Within PBEsol on r2SCAN+rVV10 geometries, the perovskite polymorph of KNbO3 ((111) film at +2% biaxial strain, space group Cm, pseudocubic axes a ≤ b ≤ c) (remark: not checked against measurements) is found to have an average potassium Born charge along a of 1.17 e, an average Z*_bb(K) of 1.17 e, an average Born effective charge of K along the c axis of 1.17 e, an average niobium Born charge along a of 7.53 e, an average Z*_bb(Nb) of 7.48 e and an average Born effective charge of Nb along the c axis of 7.48 e.